First-principles data

CdZnPBr (R3m) was studied in rev-vdW-DF2, where its density of states N(E) averaged over approximately EF ± 0.2 eV equals 0.125 states/eV per atom.

Within PBE0@PBE, Bi5Sb3Se12 (Pm) is found to have a calculated smallest valence-to-conduction band gap at the same k-point of 2.129 eV.

Within PBE, Zn4HfSiO8 (I-4) (remark: doubtful) is found to have a harmonic mean of the directional hole effective masses of 3.499 m_0.

TiO (titanium(II) oxide) (P63/mmc) was studied in LDA (VWN) (remark: doubtful: it includes the strain energy of another functional's geometry), where its relative energy E_rel (reference: C2/m structure) equals 46.75 meV atom⁻¹.